We ran rev-vdW-DF2 on OSiO/Rh(111) and found that its shortest adsorbate-to-substrate O–Rh bond distance is 2.12 Å, its shortest adsorbate-to-substrate Si–Rh bond distance is 2.31 Å and its internal O-Si bond length of the adsorbate is 1.62 Å.